Calculated properties

Q: What does r2SCAN give for LaPd$_2$Al$_8$ (C2/m)?
A: The 11 component of the elastic stiffness tensor in Voigt notation is 164 GPa, the 12 component of the elastic stiffness tensor in Voigt notation is 60.5 GPa, the 13 component of the elastic stiffness tensor in Voigt notation is 66.5 GPa, the 22 component of the elastic stiffness tensor in Voigt notation is 201 GPa, the 23 component of the elastic stiffness tensor in Voigt notation is 50.6 GPa and the 33 component of the elastic stiffness tensor in Voigt notation is 201 GPa.

Q: What does r2SCAN+U give for LiBiMnF$_6$ (P-31c)?
A: The basal-plane hole effective mass is 5.2 m₀.

Task: estimate the r2SCAN+rVV10 result for HgZr$_2$I$_4$ (C2/m).
Answer: E$_f$ -0.8 eV/atom

Task: estimate the r2SCAN result for La$_2$PdSn$_3$ (Cm).
Answer: G-modulus 28.5 GPa, Young modulus 75.2 GPa, transverse contraction ratio 0.32, calculated density 7.66 g/cm^3, bulk modulus −V(∂P/∂V) 68.6 GPa and universal anisotropy index (5G_V/G$_R$ + K$_V$/K$_R$ − 6) 0.78

Task: estimate the r2SCAN result for BaAsF$_5$ (P-1).
Answer: calculated band gap 5.9 eV

Q: What does r2SCAN give for La4CoAg (P21/m)?
A: The calculated band gap is 0.0 eV.

Q: What does r2SCAN give for LaEuAu$_2$ (P2$_1$/m)?
A: The g(E$_F$) is 0.80 per eV per atom.

Q: What does r2SCAN give for Zr$_3$NbPd$_2$ (P4/mmm)?
A: The net magnetic moment μ is 0.1 μB/atom.